First-principles data

Ba2NiSi3 (P-62m), r2SCAN structure | PBEsol + Boltzmann transport with a constant mean free path (remark: not checked against measurements) | transverse orbital magnetoresistance Δρ/ρ at Bλ = 100 T nm (averaged over three axes): 2.5 % | transverse orbital magnetoresistance Δρ/ρ at Bλ = 1000 T nm (averaged over three axes): 83 % | longitudinal orbital magnetoresistance Δρ/ρ at Bℓ = 100 T nm, averaged over three axes: 1.1 % | longitudinal orbital magnetoresistance Δρ/ρ at Bℓ = 1000 T nm, averaged over three axes: 25 %
Ti2Pd3 (Cmcm), r2SCAN-optimized geometry, lattice parameters a > b > c | r2SCAN + spin-orbit coupling + Boltzmann transport with a constant mean free path (remark: not checked against measurements) | transverse orbital magnetoresistance Δρ/ρ at Bλ = 100 T nm (averaged over three axes): 3.5 % | transverse orbital magnetoresistance Δρ/ρ at Bλ = 1000 T nm (averaged over three axes): 76 % | longitudinal orbital magnetoresistance Δρ/ρ at Bℓ = 100 T nm, averaged over three axes: 1.7 % | longitudinal orbital magnetoresistance Δρ/ρ at Bℓ = 1000 T nm, averaged over three axes: 29 %
B20 RhGe (P213), r2SCAN structure | HSE06 + Boltzmann transport with a constant mean free path (remark: not checked against measurements) | transverse orbital magnetoresistance Δρ/ρ at Bλ = 100 T nm (averaged over three axes): 1.9 % | transverse orbital magnetoresistance Δρ/ρ at Bλ = 1000 T nm (averaged over three axes): 140 % | longitudinal orbital magnetoresistance Δρ/ρ at Bℓ = 100 T nm, averaged over three axes: 0.38 % | longitudinal orbital magnetoresistance Δρ/ρ at Bℓ = 1000 T nm, averaged over three axes: 10 %
CdI2-type PdTe2, r2SCAN lattice parameters and atomic positions | PBEsol + Boltzmann transport with a constant mean free path (remark: not checked against measurements; without dispersion, so weakly bound layers or chains may lie too far apart) | transverse orbital magnetoresistance Δρ/ρ at Bλ = 100 T nm (averaged over three axes): 2.1 % | transverse orbital magnetoresistance Δρ/ρ at Bλ = 1000 T nm (averaged over three axes): 56 % | longitudinal orbital magnetoresistance Δρ/ρ at Bℓ = 100 T nm, averaged over three axes: 1.6 % | longitudinal orbital magnetoresistance Δρ/ρ at Bℓ = 1000 T nm, averaged over three axes: 42 %
LuCu2Si2 (I4/mmm), r2SCAN lattice parameters and atomic positions | PBEsol + Boltzmann transport with a constant mean free path (remark: not checked against measurements) | transverse orbital magnetoresistance Δρ/ρ at Bλ = 100 T nm (averaged over three axes): 0.93 % | transverse orbital magnetoresistance Δρ/ρ at Bλ = 1000 T nm (averaged over three axes): 24 % | longitudinal orbital magnetoresistance Δρ/ρ at Bℓ = 100 T nm, averaged over three axes: 0.64 % | longitudinal orbital magnetoresistance Δρ/ρ at Bℓ = 1000 T nm, averaged over three axes: 15 %
L12 TiIr3 (Pm-3m), r2SCAN structure | r2SCAN + spin-orbit coupling + Boltzmann transport with a constant mean free path (remark: not checked against measurements) | transverse orbital magnetoresistance Δρ/ρ at Bλ = 100 T nm (averaged over three axes): 0.63 % | transverse orbital magnetoresistance Δρ/ρ at Bλ = 1000 T nm (averaged over three axes): 27 % | longitudinal orbital magnetoresistance Δρ/ρ at Bℓ = 100 T nm, averaged over three axes: 0.23 % | longitudinal orbital magnetoresistance Δρ/ρ at Bℓ = 1000 T nm, averaged over three axes: 5.5 %
Ta2OsB2 (P4/mnc), r2SCAN lattice parameters and atomic positions | PBEsol + Boltzmann transport with a constant mean free path (remark: not checked against measurements) | transverse orbital magnetoresistance Δρ/ρ at Bλ = 100 T nm (averaged over three axes): 4.2 % | transverse orbital magnetoresistance Δρ/ρ at Bλ = 1000 T nm (averaged over three axes): 86 % | longitudinal orbital magnetoresistance Δρ/ρ at Bℓ = 100 T nm, averaged over three axes: 2.2 % | longitudinal orbital magnetoresistance Δρ/ρ at Bℓ = 1000 T nm, averaged over three axes: 33 %
Ta2Se (P4/nmm), r2SCAN lattice parameters and atomic positions | HSE06 + Boltzmann transport with a constant mean free path (remark: not checked against measurements; without dispersion, so weakly bound layers or chains may lie too far apart) | transverse orbital magnetoresistance Δρ/ρ at Bλ = 100 T nm (averaged over three axes): 2.3 % | transverse orbital magnetoresistance Δρ/ρ at Bλ = 1000 T nm (averaged over three axes): 74 % | longitudinal orbital magnetoresistance Δρ/ρ at Bℓ = 100 T nm, averaged over three axes: 0.75 % | longitudinal orbital magnetoresistance Δρ/ρ at Bℓ = 1000 T nm, averaged over three axes: 20 %
NbNiTe5 (Cmcm), r2SCAN-relaxed structure, a < b < c | HSE06 + Boltzmann transport with a constant mean free path (remark: not checked against measurements; without dispersion, so weakly bound layers or chains may lie too far apart) | transverse orbital magnetoresistance Δρ/ρ at Bλ = 100 T nm (averaged over three axes): 2.9 % | transverse orbital magnetoresistance Δρ/ρ at Bλ = 1000 T nm (averaged over three axes): 68 % | longitudinal orbital magnetoresistance Δρ/ρ at Bℓ = 100 T nm, averaged over three axes: 1.2 % | longitudinal orbital magnetoresistance Δρ/ρ at Bℓ = 1000 T nm, averaged over three axes: 13 %
SrAuCd (Pnma), r²SCAN geometry, b < a < c setting | r2SCAN + Boltzmann transport with a constant mean free path (remark: not checked against measurements) | transverse orbital magnetoresistance Δρ/ρ at Bλ = 100 T nm (averaged over three axes): 2.7 % | transverse orbital magnetoresistance Δρ/ρ at Bλ = 1000 T nm (averaged over three axes): 56 % | longitudinal orbital magnetoresistance Δρ/ρ at Bℓ = 100 T nm, averaged over three axes: 1.4 % | longitudinal orbital magnetoresistance Δρ/ρ at Bℓ = 1000 T nm, averaged over three axes: 21 %
Ni2ScAl (Fm-3m), r2SCAN lattice parameters and atomic positions | HSE06 + Boltzmann transport with a constant mean free path (remark: not checked against measurements) | transverse orbital magnetoresistance Δρ/ρ at Bλ = 100 T nm (averaged over three axes): 0.77 % | transverse orbital magnetoresistance Δρ/ρ at Bλ = 1000 T nm (averaged over three axes): 24 % | longitudinal orbital magnetoresistance Δρ/ρ at Bℓ = 100 T nm, averaged over three axes: 0.22 % | longitudinal orbital magnetoresistance Δρ/ρ at Bℓ = 1000 T nm, averaged over three axes: 5.7 %
SrOs2P2 (I4/mmm), r2SCAN lattice parameters and atomic positions | HSE06 + Boltzmann transport with a constant mean free path (remark: not checked against measurements) | transverse orbital magnetoresistance Δρ/ρ at Bλ = 100 T nm (averaged over three axes): 0.33 % | transverse orbital magnetoresistance Δρ/ρ at Bλ = 1000 T nm (averaged over three axes): 16 % | longitudinal orbital magnetoresistance Δρ/ρ at Bℓ = 100 T nm, averaged over three axes: 0.041 % | longitudinal orbital magnetoresistance Δρ/ρ at Bℓ = 1000 T nm, averaged over three axes: 1.4 %
AlB2-type BaGa2, r2SCAN lattice parameters and atomic positions | HSE06 + Boltzmann transport with a constant mean free path (remark: not checked against measurements) | transverse orbital magnetoresistance Δρ/ρ at Bλ = 100 T nm (averaged over three axes): 1.0 % | transverse orbital magnetoresistance Δρ/ρ at Bλ = 1000 T nm (averaged over three axes): 23 % | longitudinal orbital magnetoresistance Δρ/ρ at Bℓ = 100 T nm, averaged over three axes: 0.21 % | longitudinal orbital magnetoresistance Δρ/ρ at Bℓ = 1000 T nm, averaged over three axes: 7.6 %
Ni4Au2Si7 (C2/m), relaxed using the r2SCAN functional, b the shortest axis and a the longest | LAK + Boltzmann transport with a constant mean free path (remark: not checked against measurements) | transverse orbital magnetoresistance Δρ/ρ at Bλ = 100 T nm (averaged over three axes): 1.6 % | transverse orbital magnetoresistance Δρ/ρ at Bλ = 1000 T nm (averaged over three axes): 39 % | longitudinal orbital magnetoresistance Δρ/ρ at Bℓ = 100 T nm, averaged over three axes: 0.80 % | longitudinal orbital magnetoresistance Δρ/ρ at Bℓ = 1000 T nm, averaged over three axes: 17 %
NbNiSi (Pnma), r²SCAN geometry, b < a < c setting | LAK + Boltzmann transport with a constant mean free path (remark: not checked against measurements) | transverse orbital magnetoresistance Δρ/ρ at Bλ = 100 T nm (averaged over three axes): 2.5 % | transverse orbital magnetoresistance Δρ/ρ at Bλ = 1000 T nm (averaged over three axes): 56 % | longitudinal orbital magnetoresistance Δρ/ρ at Bℓ = 100 T nm, averaged over three axes: 1.6 % | longitudinal orbital magnetoresistance Δρ/ρ at Bℓ = 1000 T nm, averaged over three axes: 30 %
LaAg3Al2 (P6/mmm), r2SCAN lattice parameters and atomic positions | HSE06 + Boltzmann transport with a constant mean free path (remark: not checked against measurements) | transverse orbital magnetoresistance Δρ/ρ at Bλ = 100 T nm (averaged over three axes): 2.0 % | transverse orbital magnetoresistance Δρ/ρ at Bλ = 1000 T nm (averaged over three axes): 50 % | longitudinal orbital magnetoresistance Δρ/ρ at Bℓ = 100 T nm, averaged over three axes: 0.93 % | longitudinal orbital magnetoresistance Δρ/ρ at Bℓ = 1000 T nm, averaged over three axes: 18 %
Li2PdSb (F-43m), r2SCAN lattice parameters and atomic positions | r2SCAN + spin-orbit coupling + Boltzmann transport with a constant mean free path (remark: not checked against measurements) | transverse orbital magnetoresistance Δρ/ρ at Bλ = 100 T nm (averaged over three axes): 0.41 % | transverse orbital magnetoresistance Δρ/ρ at Bλ = 1000 T nm (averaged over three axes): 18 % | longitudinal orbital magnetoresistance Δρ/ρ at Bℓ = 100 T nm, averaged over three axes: 0.38 % | longitudinal orbital magnetoresistance Δρ/ρ at Bℓ = 1000 T nm, averaged over three axes: 15 %
C14 Laves phase Na2Ba, r2SCAN lattice parameters and atomic positions | HSE06 + Boltzmann transport with a constant mean free path (remark: not checked against measurements; a lower, magnetic state may exist) | transverse orbital magnetoresistance Δρ/ρ at Bλ = 100 T nm (averaged over three axes): 5.6 % | transverse orbital magnetoresistance Δρ/ρ at Bλ = 1000 T nm (averaged over three axes): 110 % | longitudinal orbital magnetoresistance Δρ/ρ at Bℓ = 100 T nm, averaged over three axes: 2.3 % | longitudinal orbital magnetoresistance Δρ/ρ at Bℓ = 1000 T nm, averaged over three axes: 24 %
YCu2Ge2 (I4/mmm), r2SCAN structure | r2SCAN + Boltzmann transport with a constant mean free path (remark: not checked against measurements) | transverse orbital magnetoresistance Δρ/ρ at Bλ = 100 T nm (averaged over three axes): 0.92 % | transverse orbital magnetoresistance Δρ/ρ at Bλ = 1000 T nm (averaged over three axes): 25 % | longitudinal orbital magnetoresistance Δρ/ρ at Bℓ = 100 T nm, averaged over three axes: 0.66 % | longitudinal orbital magnetoresistance Δρ/ρ at Bℓ = 1000 T nm, averaged over three axes: 17 %
CaAu2 (Imma), r2SCAN-relaxed structure, a < b < c | r2SCAN + Boltzmann transport with a constant mean free path (remark: not checked against measurements) | transverse orbital magnetoresistance Δρ/ρ at Bλ = 100 T nm (averaged over three axes): 2.5 % | transverse orbital magnetoresistance Δρ/ρ at Bλ = 1000 T nm (averaged over three axes): 48 % | longitudinal orbital magnetoresistance Δρ/ρ at Bℓ = 100 T nm, averaged over three axes: 1.4 % | longitudinal orbital magnetoresistance Δρ/ρ at Bℓ = 1000 T nm, averaged over three axes: 22 %
ThCr2Si2-type BaRu2As2 (I4/mmm), r2SCAN structure | LAK + Boltzmann transport with a constant mean free path (remark: not checked against measurements) | transverse orbital magnetoresistance Δρ/ρ at Bλ = 100 T nm (averaged over three axes): 0.45 % | transverse orbital magnetoresistance Δρ/ρ at Bλ = 1000 T nm (averaged over three axes): 26 % | longitudinal orbital magnetoresistance Δρ/ρ at Bℓ = 100 T nm, averaged over three axes: 0.14 % | longitudinal orbital magnetoresistance Δρ/ρ at Bℓ = 1000 T nm, averaged over three axes: 4.7 %
SrPtAs (P63/mmc), r2SCAN lattice parameters and atomic positions | r2SCAN + Boltzmann transport with a constant mean free path (remark: not checked against measurements) | transverse orbital magnetoresistance Δρ/ρ at Bλ = 100 T nm (averaged over three axes): 0.33 % | transverse orbital magnetoresistance Δρ/ρ at Bλ = 1000 T nm (averaged over three axes): 13 % | longitudinal orbital magnetoresistance Δρ/ρ at Bℓ = 100 T nm, averaged over three axes: 0.11 % | longitudinal orbital magnetoresistance Δρ/ρ at Bℓ = 1000 T nm, averaged over three axes: 2.4 %
rock-salt SnP (Fm-3m), r2SCAN lattice parameters and atomic positions | r2SCAN + Boltzmann transport with a constant mean free path (remark: not checked against measurements) | transverse orbital magnetoresistance Δρ/ρ at Bλ = 100 T nm (averaged over three axes): 0.18 % | transverse orbital magnetoresistance Δρ/ρ at Bλ = 1000 T nm (averaged over three axes): 7.8 % | longitudinal orbital magnetoresistance Δρ/ρ at Bℓ = 100 T nm, averaged over three axes: 0.047 % | longitudinal orbital magnetoresistance Δρ/ρ at Bℓ = 1000 T nm, averaged over three axes: 2.9 %
Zr3Ga5 (Cmcm), r2SCAN structure, axes b < a < c | PBEsol + Boltzmann transport with a constant mean free path (remark: not checked against measurements) | transverse orbital magnetoresistance Δρ/ρ at Bλ = 100 T nm (averaged over three axes): 2.9 % | transverse orbital magnetoresistance Δρ/ρ at Bλ = 1000 T nm (averaged over three axes): 58 % | longitudinal orbital magnetoresistance Δρ/ρ at Bℓ = 100 T nm, averaged over three axes: 1.4 % | longitudinal orbital magnetoresistance Δρ/ρ at Bℓ = 1000 T nm, averaged over three axes: 24 %
ScAu2In (Fm-3m), r2SCAN structure | PBEsol + Boltzmann transport with a constant mean free path (remark: not checked against measurements) | transverse orbital magnetoresistance Δρ/ρ at Bλ = 100 T nm (averaged over three axes): 1.5 % | transverse orbital magnetoresistance Δρ/ρ at Bλ = 1000 T nm (averaged over three axes): 43 % | longitudinal orbital magnetoresistance Δρ/ρ at Bℓ = 100 T nm, averaged over three axes: 1.0 % | longitudinal orbital magnetoresistance Δρ/ρ at Bℓ = 1000 T nm, averaged over three axes: 14 %
ZrIrSi (Pnma), r²SCAN geometry, b < a < c setting | r2SCAN + spin-orbit coupling + Boltzmann transport with a constant mean free path (remark: not checked against measurements) | transverse orbital magnetoresistance Δρ/ρ at Bλ = 100 T nm (averaged over three axes): 1.5 % | transverse orbital magnetoresistance Δρ/ρ at Bλ = 1000 T nm (averaged over three axes): 45 % | longitudinal orbital magnetoresistance Δρ/ρ at Bℓ = 100 T nm, averaged over three axes: 0.55 % | longitudinal orbital magnetoresistance Δρ/ρ at Bℓ = 1000 T nm, averaged over three axes: 13 %
La2Te5 (Cmcm), r2SCAN structure, axes a < c < b | r2SCAN + spin-orbit coupling + Boltzmann transport with a constant mean free path (remark: not checked against measurements; without dispersion, so weakly bound layers or chains may lie too far apart) | transverse orbital magnetoresistance Δρ/ρ at Bλ = 100 T nm (averaged over three axes): 2.8 % | transverse orbital magnetoresistance Δρ/ρ at Bλ = 1000 T nm (averaged over three axes): 140 % | longitudinal orbital magnetoresistance Δρ/ρ at Bℓ = 100 T nm, averaged over three axes: 2.6 % | longitudinal orbital magnetoresistance Δρ/ρ at Bℓ = 1000 T nm, averaged over three axes: 35 %
Os2B3 (P63/mmc), r2SCAN lattice parameters and atomic positions | LAK + Boltzmann transport with a constant mean free path (remark: not checked against measurements) | transverse orbital magnetoresistance Δρ/ρ at Bλ = 100 T nm (averaged over three axes): 0.33 % | transverse orbital magnetoresistance Δρ/ρ at Bλ = 1000 T nm (averaged over three axes): 16 % | longitudinal orbital magnetoresistance Δρ/ρ at Bℓ = 100 T nm, averaged over three axes: 0.086 % | longitudinal orbital magnetoresistance Δρ/ρ at Bℓ = 1000 T nm, averaged over three axes: 3.3 %
LaAu2 (P6/mmm), r2SCAN lattice parameters and atomic positions | LAK + Boltzmann transport with a constant mean free path (remark: not checked against measurements; the lattice has imaginary phonons at 295 K in one or more functionals) | transverse orbital magnetoresistance Δρ/ρ at Bλ = 100 T nm (averaged over three axes): 1.1 % | transverse orbital magnetoresistance Δρ/ρ at Bλ = 1000 T nm (averaged over three axes): 37 % | longitudinal orbital magnetoresistance Δρ/ρ at Bℓ = 100 T nm, averaged over three axes: 0.44 % | longitudinal orbital magnetoresistance Δρ/ρ at Bℓ = 1000 T nm, averaged over three axes: 8.5 %
LaAlSi2 (P-3m1), r2SCAN lattice parameters and atomic positions | LAK + Boltzmann transport with a constant mean free path (remark: not checked against measurements) | transverse orbital magnetoresistance Δρ/ρ at Bλ = 100 T nm (averaged over three axes): 2.1 % | transverse orbital magnetoresistance Δρ/ρ at Bλ = 1000 T nm (averaged over three axes): 73 % | longitudinal orbital magnetoresistance Δρ/ρ at Bℓ = 100 T nm, averaged over three axes: 1.6 % | longitudinal orbital magnetoresistance Δρ/ρ at Bℓ = 1000 T nm, averaged over three axes: 26 %
TlCu4Se3 (P4/mmm), r2SCAN lattice parameters and atomic positions | r2SCAN + spin-orbit coupling + Boltzmann transport with a constant mean free path (remark: not checked against measurements) | transverse orbital magnetoresistance Δρ/ρ at Bλ = 100 T nm (averaged over three axes): 1.4 % | transverse orbital magnetoresistance Δρ/ρ at Bλ = 1000 T nm (averaged over three axes): 57 % | longitudinal orbital magnetoresistance Δρ/ρ at Bℓ = 100 T nm, averaged over three axes: 0.73 % | longitudinal orbital magnetoresistance Δρ/ρ at Bℓ = 1000 T nm, averaged over three axes: 26 %
SrPb (Cmcm), r2SCAN-optimized geometry with lattice parameters c < a < b | r2SCAN + spin-orbit coupling + Boltzmann transport with a constant mean free path (remark: not checked against measurements) | transverse orbital magnetoresistance Δρ/ρ at Bλ = 100 T nm (averaged over three axes): 1.2 % | transverse orbital magnetoresistance Δρ/ρ at Bλ = 1000 T nm (averaged over three axes): 41 % | longitudinal orbital magnetoresistance Δρ/ρ at Bℓ = 100 T nm, averaged over three axes: 0.33 % | longitudinal orbital magnetoresistance Δρ/ρ at Bℓ = 1000 T nm, averaged over three axes: 6.9 %